First-principles data

Within r2SCAN+rVV10, K2AgCdCl5 (Cmc2_1, no. 36) is found to have an average K Bader charge of 0.86 e, an average Ag Bader charge of 0.56 e, an average Cd Bader charge of 1.22 e and an average Cl Bader charge of -0.70 e. Zr2Mo4Zn3C3 (C2/c, no. 15) was studied in r²SCAN, where its average Zr Bader charge equals 1.63 e, its average Mo Bader charge equals 0.74 e, its average Zn Bader charge equals -0.45 e and its average C Bader charge equals -1.62 e. Sc2Ag2Ga3 (Cmcm) was studied in r²SCAN, where its average Sc Bader charge equals 1.56 e, its average Ag Bader charge equals -0.65 e and its average Ga Bader charge equals -0.60 e. double perovskite NiMnSc2O6 was studied in r2SCAN+U, where its average Ni Bader charge equals 1.33 e, its average Mn Bader charge equals 1.99 e, its average Sc Bader charge equals 2.11 e and its average O Bader charge equals -1.26 e. Within r2SCAN+rVV10, K6AlBi3 (P2_1/m, no. 11) is found to have an average K Bader charge of 0.73 e, an average Al Bader charge of 1.21 e and an average Bi Bader charge of -1.86 e. DyZn3 (Pnma, no. 62) was studied in r²SCAN, where its average Dy Bader charge equals 1.50 e and its average Zn Bader charge equals -0.50 e. Within r²SCAN, Th3P4 (I-43d) is found to have an average Th Bader charge of 2.03 e and an average P Bader charge of -1.53 e. Sr2CoRu3Si4 (P-4m2, no. 115) was studied in r²SCAN, where its average Sr Bader charge equals 1.39 e, its average Co Bader charge equals -0.37 e, its average Ru Bader charge equals -1.10 e and its average Si Bader charge equals 0.22 e. Within r2SCAN+U, 12R-Ba4CeMn3O12 is found to have an average Ba Bader charge of 1.61 e, an average Ce Bader charge of 2.33 e, an average Mn Bader charge of 1.96 e and an average O Bader charge of -1.22 e. K3YbSi2O7 (P6_3/mcm, no. 193) was studied in r²SCAN, where its average K Bader charge equals 0.85 e, its average Yb Bader charge equals 2.23 e, its average Si Bader charge equals 3.31 e and its average O Bader charge equals -1.63 e. Pt2InGe (Pbcm, no. 57) was studied in r²SCAN, where its average Pt Bader charge equals -0.77 e, its average In Bader charge equals 0.87 e and its average Ge Bader charge equals 0.66 e. Within r2SCAN+rVV10, AgBSe2 (P-1, no. 2) is found to have an average Ag Bader charge of 0.35 e, an average B Bader charge of 0.93 e and an average Se Bader charge of -0.64 e. VPd8Al2 (C2/m, no. 12) was studied in r²SCAN, where its average V Bader charge equals 1.27 e, its average Pd Bader charge equals -0.64 e and its average Al Bader charge equals 1.93 e. Within r²SCAN, Ti3RhAl2C (Fd-3m, no. 227) is found to have an average Ti Bader charge of 1.38 e, an average Rh Bader charge of -3.76 e, an average Al Bader charge of 0.90 e and an average C Bader charge of -2.18 e. Rb2Np3RuO12 (P-1, no. 2) was studied in r2SCAN+U, where its average Rb Bader charge equals 0.93 e, its average Np Bader charge equals 2.85 e, its average Ru Bader charge equals 2.02 e and its average O Bader charge equals -1.04 e. Within r²SCAN, Ir2Si (Pnma, no. 62) is found to have an average Ir Bader charge of -0.78 e and an average Si Bader charge of 1.57 e.